{"compound": "amorphous SiO2 surface bearing 4.1 OH groups per nm²", "system": "reaction O-[C8H11O2Si]* + HfCl4 → O-HfCl3* + [C8H11O2Si]Cl at a full inhibitor layer of trimethoxy(phenyl)silane (bound by SiPh(OMe)3 + H* → SiC8H11O2* + CH4O; 2.1 per nm²), less one molecule per cell,, 1.45 nm² cell, gas at 10 Pa", "method": "transition-state theory on HSE06-D3(BJ)//r2SCAN+rVV10", "remark": "not checked against measurements; one patch of a glass that a learned potential made; the reference layer relaxed to a lower form; the slab has a lower form; with estimated vibrations", "log10 of the net rate per site in s⁻¹ at 150 °C, ignoring competing reactions": -16.5, "log10 of the net rate per site in s⁻¹ at 250 °C, ignoring competing reactions": -10.9, "log10 of the net rate per site in s⁻¹ at 350 °C, ignoring competing reactions": -8.5}
{"compound": "amorphous Si3N4 with 4.3 NH2 and 4.3 NH per nm²", "system": "reaction N-H* + Hf(NO3)4 → N-Hf(NO3)3* + HNO3, 1.16 nm² cell, gas at 10 Pa", "method": "transition-state theory on optB88-vdW//r2SCAN+rVV10", "remark": "r2SCAN+rVV10 missed its lab check on sticking probabilities; crowded by its periodic images; its edge-sharing tetrahedra may be unusually reactive; one patch of a glass that a learned potential made; the slab has a lower form", "log10 of the net rate per site in s⁻¹ at 150 °C, ignoring competing reactions": -0.2, "log10 of the net rate per site in s⁻¹ at 250 °C, ignoring competing reactions": 2.3, "log10 of the net rate per site in s⁻¹ at 350 °C, ignoring competing reactions": 2.6, "log10 of the net rate per site in s⁻¹ at 450 °C, ignoring competing reactions": 1.8}
{"compound": "amorphous HfO2 surface bearing 6.7 OH groups per nm²", "system": "reaction O-H* + HfCp2Me2 → O-Hf(C5H5)2Me* + CH4 (HfCp2Me2 = bis(cyclopentadienyl)dimethylhafnium) at a full inhibitor layer of trimethoxy(propyl)silane (bound by Si(nPr)(OMe)3 + H* → SiC5H13O2* + CH4O; 2.5 per nm²), 1.19 nm² cell, gas at 10 Pa", "method": "transition-state theory on ωB97M-V//r2SCAN+rVV10", "remark": "not checked against measurements; from a constrained structure, not a true saddle; one patch of a glass that a learned potential made; the final products' energy is unknown; with estimated vibrations", "log10 of the net rate per site in s⁻¹ at 150 °C, ignoring competing reactions": -40.8, "log10 of the net rate per site in s⁻¹ at 250 °C, ignoring competing reactions": -33.5, "log10 of the net rate per site in s⁻¹ at 350 °C, ignoring competing reactions": -28.5}
{"compound": "clean Ru(0001)", "system": "reaction Ru(tmm)(CO)3 → Ru(tmm)(CO)2* + CO* (Ru(tmm)(CO)3 = tricarbonyl(trimethylenemethane)ruthenium) at a full inhibitor layer of methanethiol (bound by MeSH → CH3S* + ½ H2; 6.3 per nm²), less one molecule per cell,, 1.57 nm² cell, gas at 10 Pa", "method": "transition-state theory on optB88-vdW//r2SCAN+rVV10", "remark": "not checked against measurements; a spectator ligand has slipped on or left its metal; from a constrained structure, not a true saddle; the inhibitors move aside, over an unknown barrier; the top may be a constrained point on the way into the layer; with estimated vibrations", "log10 of the net rate per site in s⁻¹ at 150 °C, ignoring competing reactions": -12.3, "log10 of the net rate per site in s⁻¹ at 250 °C, ignoring competing reactions": -10.3, "log10 of the net rate per site in s⁻¹ at 350 °C, ignoring competing reactions": -8.8}
{"compound": "clean Cu(111)", "system": "reaction SiMe3Cl → SiMe3* + Cl* (SiMe3Cl = chlorotrimethylsilane), 0.88 nm² cell, gas at 10 Pa", "method": "transition-state theory on r2SCAN+rVV10", "remark": "this method missed its lab check on sticking probabilities; the product can fall back, so it assumes a further step that takes 1 s", "log10 of the net rate per site in s⁻¹ at 150 °C, ignoring competing reactions": -4.7, "log10 of the net rate per site in s⁻¹ at 250 °C, ignoring competing reactions": -3.7, "log10 of the net rate per site in s⁻¹ at 350 °C, ignoring competing reactions": -4.3, "log10 of the net rate per site in s⁻¹ at 450 °C, ignoring competing reactions": -5.3}
{"compound": "clean W(110)", "system": "reaction [C2H6N]* + HfCl4 → Cl* + [C2H6N]HfCl3 at a full inhibitor layer of bis(dimethylamino)dimethylsilane (bound by SiMe2(NMe2)2 → SiC4H12N* + C2H6N*; 1.3 per nm²), 1.48 nm² cell, gas at 10 Pa", "method": "transition-state theory on rev-vdW-DF2//r2SCAN+rVV10", "remark": "not checked against measurements; with estimated vibrations", "log10 of the net rate per site in s⁻¹ at 150 °C, ignoring competing reactions": -5.7, "log10 of the net rate per site in s⁻¹ at 250 °C, ignoring competing reactions": -4.8, "log10 of the net rate per site in s⁻¹ at 350 °C, ignoring competing reactions": -4.2}
{"compound": "amorphous Al2O3 surface bearing 7.2 OH groups per nm²", "system": "reaction O-H* + MoO2Cl2 → O-MoO2Cl* + HCl at a full inhibitor layer of ethanethiol (bound by EtSH + OH* → C2H5S* + H2O; 4.5 per nm²), less one molecule per cell,, 1.11 nm² cell, gas at 10 Pa", "method": "transition-state theory on optB88-vdW//r2SCAN+rVV10", "remark": "not checked against measurements; one patch of a glass that a learned potential made; the slab has a lower form; with estimated vibrations", "log10 of the net rate per site in s⁻¹ at 250 °C, ignoring competing reactions": 4.1, "log10 of the net rate per site in s⁻¹ at 400 °C, ignoring competing reactions": 3.3, "log10 of the net rate per site in s⁻¹ at 550 °C, ignoring competing reactions": 2.6}